Calculated properties

Task: estimate the r²SCAN result for one extra Li atom in niobium diboride (#191) (having replaced one B by kick-out, that B pushed off its site).
Answer: local magnetic moment on Li 0 Bohr magnetons, defect relaxation volume 14.4 Å3 and nearest Li–B separation 1.95 angstrom